DFT results

W3MoO12 (I4mm, No. 107), [110] axis strained uniaxially by -2.4% by DFT-PBEsol (remark: doubtful) -> electron effective mass 0.23 mₑ
Al2B2N3Sb (R3m, No. 160) by PBE+D3(BJ) -> mass per unit volume 4.497 g cm⁻³, mean nearest-neighbour distance 1.790 Å, lattice parameter a 2.832 Å, lattice constant c 38.18 Å, mean first-shell distance at the Sb site 2.395 Å
Ba5CoPb3O12 (Cm) by PBE+U -> E_form -2.21 eV atom⁻¹
LaGa2 (P6/mmm) by DFT-PBEsol (remark: without LO-TO splitting) -> maximum zone-center phonon frequency (no LO-TO splitting) 249 cm⁻¹
LaPdGa3 (I-4m2, No. 119) by DFT-PBEsol (remark: doubtful: it includes the strain energy of another functional's geometry) -> E_form -0.72 eV atom⁻¹
AgCd2FeTe4 (Cm, No. 8), +1% isotropic strain within the (001) plane by DFT-PBE -> lattice parameter a 15.21 Å, unit cell dimension b 4.562 Å, lattice constant c 7.772 Å, mass per unit volume 5.623 g cm⁻³, mean nearest-neighbour distance 2.709 Å, distance from tellurium to the closest atom in its first coordination shell 2.574 Å
sodium hexafluorogallate (Na3GaF6) (Fm-3m, No. 225) by SevenNet-0 (machine-learned potential) -> mean atomic volume 13.8 Å³/atom
YCu (Pm-3m, No. 221), under an applied pressure of 1 GPa by DFT (LDA) -> mean density of states in a window of roughly ±0.2 eV centred on E_F 0.576 states/eV per atom, average v_F 5.919 10⁵ m/s